Calculated properties

At the r2SCAN+DMFT at 600 K with a fixed double counting level, Co3Pt (space group Pm-3m) (double counting: fixed, bands: r2scan, kelvin: 600) shows a magnetic-ion PDOS normalized to the total DOS at the poorer DMFT gap edge (0 when the gap is absent or determined by a wide band) of 0.00 %.
At the DFT-r2SCAN level, SrInN (space group Cmcm) (spin polarisation off) shows a ΔHf of -0.64 eV/atom.